Simulation summary

At the r2SCAN level, the lanthanum manganese boride LaMn4B4 (P2/c, No. 13) shows an electrons per atom (filled shells, B 2p) of 2.7 and a band centre from the Fermi level (filled shells, B 2p) of -3.67 eV.